Computed values

r2SCAN run on MoB2 (space group P63/mmc) finished: calculated band gap Eg = 0.00 eV [measured: MoB2 (hexagonal, P6/mmm): band gap = 0 eV (metallic, no gap)]
r2SCAN run on cubic Ni2ZnAl (space group Fm-3m, No. 225) finished: free-carrier plasma frequency = 7.16 eV, RMS Fermi velocity = 6.78 ×10⁵ m/s, figure of merit ρ0λ = 6.72 ×10⁻¹⁶ Ω m²
r2SCAN run on LaZrPt (space group P4/nmm) finished: free-carrier plasma frequency = 4.15 eV, RMS Fermi velocity = 4.68 ×10⁵ m/s, figure of merit ρ0λ = 13.8 ×10⁻¹⁶ Ω m², smallest principal plasma frequency = 4.06 eV, maximum Drude plasma frequency = 4.33 eV, product of resistivity and electron mean free path along the most favourable axis = 12.8 ×10⁻¹⁶ Ω m²
r2SCAN run on MnIr2 (space group Pnma) finished: mean Bader charge on manganese atoms = 0.88 e, mean Bader charge on iridium atoms = -0.44 e
r2SCAN run on tetragonal Ni5AlSi (space group P4/mmm, No. 123) finished: electronic DOS at the Fermi energy = 0.65 per eV per atom
r2SCAN run on tetragonal Sr2Pt3AuSb4 (space group P-4m2, No. 115) finished: Sr 4d projected DOS at the Fermi level (states/eV per Sr atom) = 0.24, Pt 5d projected DOS at the Fermi level (states/eV per Pt atom) = 0.26, Au 5d projected DOS at the Fermi level (states/eV per Au atom) = 0.10, Sb 5s projected DOS at the Fermi level (states/eV per Sb atom) = 0.053, Sb 5p projected DOS at the Fermi level (states/eV per Sb atom) = 0.38
r²SCAN shifted to the HSE06 gap run on Y4CuO7 (space group C2/m) finished: RI at 589 nm (61° from the c axis) = 1.91, n (λ = 589 nm, E at 17° to a) = 2.02, RI at 589 nm (along b) = 2.37
r2SCAN run on hexagonal La2Zn3Al6 (space group P-62m, No. 189) finished: colour parameter L* = 83, CIE a* = 2, CIELAB yellow-blue coordinate b* = -1, CIELAB chroma = 2
r2SCAN run on Ce5SmN6 (space group C2/m) finished: per-atom electron population of the occupied N(2p) states = 3.9, normalized first moment of the occupied N 2p projected density of states about EF = -2.87 eV
r2SCAN run on rhombohedral Sc4Ni2Cu (space group R-3m, No. 166) finished: mean atoms-in-molecules (AIM) basin volume for Sc = 12.5 Å3, mean atoms-in-molecules (AIM) basin volume for Ni = 27.1 Å3, mean atoms-in-molecules (AIM) basin volume for Cu = 19.9 Å3
r2SCAN run on tetragonal Zr5Ga2Ge (space group I4/mcm, No. 140) finished: net magnetic moment μ = 0.45 Bohr magnetons per atom
r2SCAN run on TlCu2NbS4 (space group Ama2) finished: mean atoms-in-molecules (AIM) basin volume for Tl = 33.0 Å3, mean atoms-in-molecules (AIM) basin volume for Cu = 13.5 Å3, mean atoms-in-molecules (AIM) basin volume for Nb = 13.4 Å3, mean atoms-in-molecules (AIM) basin volume for S = 28.4 Å3